Ge migration along the N-terminated Cu(111)/TiN(111) coincidence interface, lattices matched 4:3 by surface cells, in-plane rotation 30°, TiN lattice strained to fit by -2.4% and -2.4%; PBEsol (remark: the same calculation in r2SCAN missed its lab check; an idealized interface); ΔE_sub of Ge relative to the most stable Ge state there: 0.00 eV; energy of the Ge–vacancy complex on Cu sites above the most stable Ge configuration there: 0.21 eV
Ge diffusion in bulk fcc Rh; r2SCAN (remark: this method missed its lab check); ΔE_sub of Ge relative to the most stable Ge state there: 0.00 eV; energy of the Ge–vacancy complex on Rh sites above the most stable Ge configuration there: 1.60 eV